Formula	Symmetry	Functional	Static dielectric constant ε_0
Mg3(BO3)(OH)2F	P21/m	r²SCAN+rVV10	6